Calculated properties

r2SCAN+rVV10 gives the reaction Sn-O + H2 → Sn-H + H-O of one molecule with one Sn-O bond in ZnSnO3 in non-crystalline form (at a typical 2 Å Sn–O bond (attacked Sn with CN = 5 to O, leaving O bound to 2 Sn + 1 Zn, angles 126° and 132° to the bond), initial state with the molecule next to it) (remark: a learned potential made the glass) a distance from the attacked Sn to the leaving O of 2.00 Å, a distance from the attacked Sn to the molecule's attacking H of 2.78 Å, a distance from the molecule's attacking H to the transferred H of 0.75 Å and a distance from the leaving O to the transferred H of 2.31 Å.